With rVV10, we obtain for Cl substituting for Se in TaMo3S6Se2 [P-6m2] (1 in 8) an energy of substitution of -1.4 eV.
With HSE06, we obtain for a vanadium-for-tantalum substitution in A15 AuTa$_{3}$ (1-in-24 replacement) an energy of substitution of -0.5 eV.
Calculations on a lutetium-for-iridium substitution ($\mathrm{Lu_{Ir}}$) in iridium oxide (IrO$_{2}$) [P4$_{2}$/mnm, no. 136] (1-in-8 replacement) with PBEsol yield an energy of substitution of -5.7 eV.
With PET-MAD-S 1.6 (machine-learned potential), we obtain for a boron-for-carbon substitution ($\mathrm{B_{C}}$) (next to 6 W) in niobium tungsten carbide (NbW$_{2}$C$_{3}$) [P-6m2, no. 187] (1-in-12 replacement) an energy of substitution of 0.3 eV.
Calculations on Cu substituting for Sb (next to 3 Se and 3 Te) in Sb2Se2Te [R3m] (1 in 14) with rVV10 yield an energy of substitution of 1.2 eV.
Calculations on Co substituting for Ir in HfIrCu4 [F-43m] (1 in 4) with HSE06 yield an energy of substitution of 0.6 eV.
Calculations on Sn substituting for Ta (site 1 of 2) in 4Hc-TaSe2 [P63mc] (1 in 12) with rVV10 yield an energy of substitution of 3.0 eV.
Calculations on Pt substituting for Ir in IrAl3 [P42/mnm] (1 in 8) with HSE06 (remark: doubtful: it includes the strain energy of another functional's geometry) yield an energy of substitution of 0.6 eV.
Calculations on a nickel-for-rhodium substitution ($\mathrm{Ni_{Rh}}$) (site 1 of 2) in Rh-Co-Al compound Rh$_{2}$CoAl$_{4}$ [P4/mmm, no. 123] (1-in-8 replacement) with LDA yield an energy of substitution of 0.8 eV.
With PBEsol, we obtain for an aluminum-for-zinc substitution ($\mathrm{Al_{Zn}}$) (next to 4 Ir and 6 Zn) in Sr-Ir-Zn compound SrIr$_{5}$Zn$_{7}$ [C2, no. 5] (1-in-14 replacement) an energy of substitution of -0.7 eV.
With PBEsol, we obtain for Ga substituting for Ge (site 1 of 3) in La2Pd3AgGe4 [C222] (1 in 12) an energy of substitution of 0.0 eV.
With MS0, we obtain for Sb substituting for Mo (site 2 of 2) in WTiMo2S8 [Pmm2] (1 in 4) (remark: doubtful: it includes the strain energy of another functional's geometry) an energy of substitution of 3.8 eV.
With optB88-vdW, we obtain for a lanthanum-for-titanium substitution ($\mathrm{La_{Ti}}$) in TiO$_{2}$-II (1-in-8 replacement) (remark: doubtful: it includes the strain energy of another functional's geometry) an energy of substitution of 2.3 eV.
With LDA, we obtain for As substituting for Se (As_Se) (site 2 of 2) in Pb3SSeTe [#156] (1 in 6) (remark: doubtful: it includes the strain energy of another functional's geometry) an energy of substitution of 1.4 eV.
With HSE06, we obtain for Rb substituting for Ba (site 3 of 3) in Ba4Ta2O9 [P63/m] (1 in 8) an energy of substitution of 4.7 eV.
Calculations on As substituting for S (site 1 of 3) in Zn6S3SeTe2 [P1] (1 in 6) with PET-OMat-S (machine-learned potential) yield an energy of substitution of 1.6 eV.